Computed values

hydrogenated amorphous silicon carbonitride (SiCN:H) with 39% H (modelled as Si36N22C28H54), reaction Si-CH3 + H2 → Si-H + CH4 of one molecule with one Si-CH3 bond, at one 1.86 Å bond picked for a low transition state, with the attacked Si bonded to 3 N and 1 C, and the leaving C to 3 H and 1 Si at angles of 109°, 112° and 113° to the bond
functional: transition-state theory on r2SCAN+rVV10
remark: not checked against measurements; the glass is a bond-switching model; other bonds change too; no tunnelling or back reaction
log10 of the prefactor in s⁻¹ (including the zero-point term, 900 °C): 8.5